DFT results

Compound	Space group	Theory	Rigidity modulus [GPa]	Young modulus [GPa]
UAsTe	#129	r2SCAN+rVV10	43	107